Compound, Space group, System, Functional, Remark, Substitution energy [eV]
Al7P2AsSb4, #160, "Sn_Sb (site 1 of 4), 1 in 16", r2SCAN+D3(BJ), doubtful: it includes the strain energy of another functional's geometry, 1.21